Calculations on the Os_Hf defect in monoclinic HfO2 (charge +1, spin 3/2, about C1 symmetry, nucleus: O with 1 Os at 1.95 Å and 2 Hf at 2.19 to 2.22 Å, 1.95 Å from the atom with the most spin) with DD-PBE0 on HSE06 geometries yield an isotropic hyperfine parameter a for ¹⁷O of -3.30 MHz, an A_dip(¹⁷O) (A∥ = A_iso + 2A_dip) of -5.07 MHz, a ¹⁷O NQCC of -4.96 MHz and a site spin magnetisation (Voronoi-cell integration) of 0.175 electrons.